formula, space group, case, functional, remark, result
1L-MoS2, -, "one impact of a neutral 15 eV Ar atom, incident along the normal, aimed at a point 0.1 Å from the middle of the widest gap between the top atoms, on a line that passes 1.73 Å from S at the top and 1.87 Å from S at the top, slab at 0 K", r2SCAN molecular dynamics, "not checked against measurements; one trajectory, not a mean", kinetic energy retained by the reflected argon 5.66 eV; retained energy fraction of reflected Ar 37.7 %; exit angle of the scattered Ar from the surface normal 0 °; scattering angle of reflected Ar relative to the incident direction 180 °
monoclinic HfO2, P21/c, "interstitial N, in its lowest form at each charge", HSE, the supercell may bias an open shell's anisotropy; not checked against measurements, (+2/+1) charge transition level above the VBM at -1.5% hydrostatic volume change 1.973 eV; (+2/+1) charge transition level above the VBM at +1.5% hydrostatic volume change 2.069 eV; ε(+2/+1) − E_VBM at -2% biaxial (001) strain 2.026 eV; ε(+2/+1) − E_VBM at +2% biaxial (001) strain 2.076 eV; (+2/+1) charge transition level above the VBM at -1% strain under uniaxial stress along [100] 2.015 eV; (+2/+1) charge transition level above the VBM at +1% strain under uniaxial stress along [100] 2.012 eV
the gas-phase reaction Al(CH3CH(CH3)O)(CH3)2 + HOSiH2OSiH2OH → Al(OSiH2OSiH2OH)(CH3CH(CH3)O)(CH3) + CH4, -, second reactant: a molecular model of a pair of neighbouring silanols; surface modeled: silica, transition-state theory with Eckart tunneling on r2SCAN-D4//ωB97X-D3(BJ), "not checked against measurements; a proton relay through the neighboring OH wasn't searched, and can be far lower; overstated, as the saddle lies below the reactants", "log10 k at 100 °C (high-pressure limit, k in cm³ molecule⁻¹ s⁻¹) -9.5; log10 k at 200 °C (high-pressure limit, k in cm³ molecule⁻¹ s⁻¹) -10.2; log10 k at 300 °C (high-pressure limit, k in cm³ molecule⁻¹ s⁻¹) -11.4; log10 k at 400 °C (high-pressure limit, k in cm³ molecule⁻¹ s⁻¹) -12.3"
"2H-MoS2:Nb (P63/mmc, [Nb] = 7.7×10²⁰ cm⁻³, 4.17% of Mo sites)", -, "layered bulk, periodic dopants (q = 0), undoped r2SCAN+rVV10 cell, w/o SOC", TASK on r2SCAN+rVV10 geometries, the same calculation in HSE06 missed its lab check, "optical effective mass along c of the undoped host in the rigid-band approximation at the same hole concentration 1.02 m₀; optical mass m*_opt normal to c (undoped host, rigid bands, same hole concentration) 0.748 m₀"
"dissociative electron ionisation of isolated Si(CF3)Cl (products: SiCl, CF3⁺, 2 e⁻)", -, -, CCSD(T)//ωB97X-D3(BJ), not checked against measurements, 0 K thermochemical limit for the reaction 11.98 eV
oxygen vacancy with incorporated hydrogen near the interface between amorphous HfO2 and the amorphous In2O3 beneath it, -, "a-In2O3 side of interface 1, d = 0.6 Å", r²SCAN, one site in one model; a lower structure may be missing; the passivant doesn't stay bonded at the defect; not checked against measurements, energy gain on capture of a free H atom (positive if bound) without change of the charge state +2 3.01 eV
amorphous InGaZnO_x (In/Ga/Zn molar ratio 2/2/1), -, "O atom (bonded to 3 In; 2.17 Å from the defect) at interstitial H (charge +1; as a hydroxyl; nearest metals Zn at 2.3 Å, In at 2.5 Å, Zn at 2.6 Å, In at 2.6 Å and In at 2.8 Å)", LAK on r2SCAN geometries, such values missed their lab check; a learned potential made the glass, oxygen-17 quadrupolar coupling C_Q 4.76 MHz
2×1-reconstructed Si(001) with all other surface sites terminated by Cl, -, "reaction SiHCl(g) → SiHCl* (addition to dangling bonds; the Si atom bridges the two sites) at the two atoms of one dimer (bare Si and bare Si), periodic cell with a 2.36 nm² cross section", r2SCAN+rVV10, -, zero-point correction to the reaction energy (from the separated reactants to the product) 0.11 eV
the gas-phase protolysis Ir(C2H4)2Cp + N2H4 → Ir(NH2NH)(C2H4)2 + CpH, -, -, ωB97M-V//ωB97X-D3(BJ), this method missed its lab check on activation energies, "ΔH‡ (298 K, singlet path, vs. separated reactants) 148.7 kJ mol⁻¹"
"Cl adsorbed on clean Mo(100), coverage 15.2 nm⁻²", -, "removal of one surface atom as MoCl5(g), lateral cell area of 0.79 nm²", RPBE//r2SCAN+rVV10, "not checked against measurements; a rebuilt layer, which a real surface needn't reach; an upper bound; r2SCAN+rVV10's magnetism here may be an artefact", "energy cost of removal at the easiest site found, with any ligands abstracted from the surface -0.45 eV"
amorphous In-Ga-Zn oxide (In:Ga:Zn = 10:1:1), -, "In atom (bonded to 5 O; 3.14 Å from the defect) at an O vacancy holding one H (charge +1; as H on metal; the missing O was bonded to 2 In and 1 Ga; nearest metals Ga at 2.0 Å, In at 2.4 Å, In at 2.7 Å, In at 3.1 Å and In at 3.3 Å)", HSE06 on r2SCAN geometries, "such values missed their lab check, which had only other elements; a learned potential made the glass", ¹¹⁵In C_Q -122 MHz
elementary step SiHCl2* + * → SiCl2* + H* on NbSi2(10-12) with Si termination, -, -, harmonic transition-state theory on rev-vdW-DF2, this method missed its lab check on barriers, "log10 of the forward rate constant in s⁻¹ at 200 °C 11.2; log10 of the forward rate constant in s⁻¹ at 300 °C 11.6; log10 of the forward rate constant in s⁻¹ at 400 °C 11.9; common logarithm of the rate constant of the back reaction in s⁻¹ per site, at 300 °C and unit coverages 9.2"
(101) twin boundary of C54-structured TiSi2, -, with a the shortest axis and c the longest, PBEsol + Landauer transport, the same calculation in r2SCAN missed its lab check on pure metals' clean boundaries, RA product 0.942 fΩ m²; mean electron reflection probability 37.7 %; Landauer conductance per unit area 0.4002 ×10¹⁵ S/m²
gaseous CHCCHCCCHCHO, -, "10 Pa partial pressure, N2 buffer gas at 100 Pa", unimolecular rate theory on PBE0-D3(BJ), the same calculation in ωB97M-V missed its lab check on main-group rates; faster routes may be missing, log10 of the upper-bound overall first-order rate of one-step unimolecular decomposition in s⁻¹ at 100 °C -23.9; log10 of the upper-bound overall first-order rate of one-step unimolecular decomposition in s⁻¹ at 200 °C -15.2; log10 of the upper-bound overall first-order rate of one-step unimolecular decomposition in s⁻¹ at 300 °C -9.6; log10 of the upper-bound overall first-order rate of one-step unimolecular decomposition in s⁻¹ at 400 °C -5.5; lower bound on the temperature at which the total one-step unimolecular decomposition rate reaches 0.01 s⁻¹ 515 °C
reduced-density amorphous InGaZnO4 (ρ = 4.75 g cm⁻³), -, "Zn atom (bonded to 4 O; to 3 O without the defect; 2.86 Å from the defect) at interstitial H (charge +1; as a hydroxyl; nearest metals In at 2.7 Å, In at 2.8 Å, Zn at 2.9 Å, In at 3.2 Å and In at 3.6 Å)", HSE06 on r2SCAN geometries, such values missed their lab check; a learned potential made the glass; includes a lasting rearrangement of the glass, ⁶⁷Zn quadrupolar coupling constant C_Q 40.3 MHz
bare (110) face of tungsten, -, "reaction Hf(NMe2)4 → Hf(NMe2)3* + NMe2* (Hf(NMe2)4 = tetrakis(dimethylamido)hafnium) at a full inhibitor layer of hexanethiol (bound by HexSH → C6H13S* + ½ H2; 6.1 per nm²), less one molecule per cell,, 1.48 nm² surface unit cell, gas-phase pressure of 10 Pa", transition-state theory on rev-vdW-DF2//r2SCAN+rVV10, "not checked against measurements; from a constrained structure, not a true saddle; the reference layer relaxed to a lower form; with estimated vibrations", "log k (base 10, k in s⁻¹) for the surface reaction from the adsorbed state at 250 °C -62.2"